First-principles data

compound  system  method  remark  stable charge with the Fermi level at the VBM of amorphous In2O3 [e]  stable charge with the Fermi level at the CBM of amorphous In2O3 [e]
indium on the hafnium site near the interface of a-HfO2 on a-In2O3  interface 1, depth 1.3 Å into a-HfO2, 6 oxygen neighbors  TASK  one site in one model; shallow levels aren't counted  1  -1